- gaseous Mo(OOH)F4: ωB97M-V//ωB97X-D3(BJ) lowest-energy spin multiplicity 2